First-principles data

[PBEsol ΔSCF on r²SCAN geometries] rhombohedral perovskite AlLaO3, H-H pair (H_i–H_i), charge +2, atom: Al with 6 O at 1.82 to 2.03 Å, 2.0 Å from the defect (remark: such values missed their lab check, which had only other elements): ΔBE(Al 2p) vs. defect-free bulk = 0.46 eV
[HSE06 ΔSCF on r²SCAN geometries] wurtzite AlN in P6_3mc, Sc-H pair (Sc_Al–H_i), charge +1, atom: Al with 4 N at 1.85 to 1.96 Å, 2.0 Å from the defect (remark: such values missed their lab check, which had only other elements): ΔBE(Al 2p) vs. defect-free bulk = 0.89 eV